{"compound": "gas-phase reaction AlH2(N(CH3)2) → AlH(N(CH3)2) + H", "method": "a collision-limit estimate on PBE0-D3(BJ) with Lindemann falloff", "remark": "not checked against measurements", "log10 of an upper bound on the rate constant in s⁻¹ (300 °C, in 100 Pa of N2)": -13.8}